0°-aligned WS2 homobilayer with a lateral offset midway between those of AbA BcB and AbA CaC stacking, under a vertical pressure of 0.5 GPa, sites lettered from the bottom, anions in capitals; DFT (LDA) (remark: not checked against measurements); H − H(AbA BcB) 21.31 meV per unit cell; distance from the top atomic plane of the lower layer to the bottom atomic plane of the upper layer 3.013 angstrom
0°-aligned WSe2 homobilayer with a lateral offset midway between those of AbA BcB and AbA CaC stacking, under a vertical pressure of 4 GPa, sites lettered from the bottom, anions in capitals; rev-vdW-DF2 (remark: not checked against measurements; sensitive to the choice of valence shells); H − H(AbA BcB) 41.88 meV per unit cell; distance from the top atomic plane of the lower layer to the bottom atomic plane of the upper layer 2.948 angstrom
a parallel bilayer of MoS2 in AbA AbA stacking, under a vertical pressure of 4 GPa, sites lettered from the bottom, anions in capitals; r2SCAN+rVV10 (remark: not checked against measurements); H − H(AbA BcB) 191.61 meV per unit cell; distance from the top atomic plane of the lower layer to the bottom atomic plane of the upper layer 3.328 angstrom
parallel bilayer of H-MoTe2 midway between AbA BcB and AbA CaC stacking, under a vertical pressure of 0.5 GPa, sites lettered from the bottom, anions in capitals; optB86b-vdW (remark: not checked against measurements; sensitive to the choice of valence shells); H − H(AbA BcB) 27.08 meV per unit cell; distance from the top atomic plane of the lower layer to the bottom atomic plane of the upper layer 3.515 angstrom